1. adsorbate-free Mo(110), surface Mo atom (bonded to 10 Mo, and to N and Hf of the adsorbate; 0.1 Å above the adsorbate-free surface's top heavy atom) beside intact adsorbed Hf(NMe2)4, coverage 0.89 per nm²: PBEsol ΔSCF on r2SCAN+rVV10 geometries (remark: its lab check passed, but had no case like this) molybdenum 3d5/2 electron binding energy below the Fermi level after calibration against a single experimental peak 227.70 eV, ΔBE(Mo 3d5/2) vs. the substrate peak -0.19 eV